First-principles data

Calculations on TbIr4B4 (P42/n) with r²SCAN yield a field gradient Vzz (Ir) of 11.7 ×10²¹ V/m², a field gradient's asymmetry (Ir) of 0.85, a quadrupole coupling size (Ir) of 230 MHz and a highest NQR line (Ir) of 128 MHz.
With r2SCAN+rVV10, we obtain for Pnma IrSi(101) on Pmn21 Cu2CdSiSe4(010) an interface dipole of 0.68 eV.
With r²SCAN, we obtain for Sr3Pd2Au (Cmmm) a field gradient Vzz (Au) of -1.38 ×10²¹ V/m² and a field gradient's asymmetry (Au) of 0.73.
Calculations on ferroelectric orthorhombic HfO2(110) grown on trigonal BeF2(10-10) with r2SCAN+rVV10 yield a shortest distance across of 1.53 Å.
With r²SCAN, we obtain for strontium selenate (Cmcm, orthorhombic) (for T = 300 K) a lattice thermal conductivity within one 100 nm grain (a) of 3.3 W/(m K), a lattice thermal conductivity within one 100 nm grain (b) of 3.9 W/(m K) and a lattice thermal conductivity within one 100 nm grain (c) of 3.0 W/(m K).
Calculations on In5Ir6B2 (P-62m, hexagonal) with r²SCAN yield a field gradient Vzz (Ir) of -28.0 ×10²¹ V/m², a field gradient's asymmetry (Ir) of 0.77, a quadrupole coupling size (Ir) of 553 MHz and a highest NQR line (Ir) of 303 MHz.
Calculations on Cr2ScS4 (Imma, orthorhombic) with r2SCAN with spin–orbit coupling yield a magnetic anisotropy constant of 0.071 MJ/m³, a magnetic anisotropy energy of 0.029 meV per magnetic atom, a magnetic anisotropy field of 0.28 T, a magnetic hardness parameter of 0.48 and a bound on the energy product of 78 kJ/m³.
Calculations on Sn4Ti6Sc (R-3m, rhombohedral) with r²SCAN yield a Curie temperature of 222 K, a mean field temperature of 325 K, a Curie Weiss temperature of 325 K and a magnon bandwidth of 294 meV.
With HSE06, we obtain for CaGaTeO6 (P-31c) a sizes of the largest moments within atomic spheres (O) of 0.35 μB.
With r2SCAN with spin–orbit coupling, we obtain for IrCo2Cr (P4/mmm, tetragonal) an orbital moments (spins along c, Ir) of 0.120 μB and an orbital moments (spins along a, Ir) of 0.118 μB.
With r²SCAN, we obtain for AuCsH4 (C2/c, monoclinic) a quadrupole coupling size (Au) of 1295 MHz and a highest NQR line (Au) of 648 MHz.
With r2SCAN+rVV10 shifted to the HSE06 gap, we obtain for SnYCsTe3 (P21/m, monoclinic) a direct absorption at 589 nm of 19 per μm.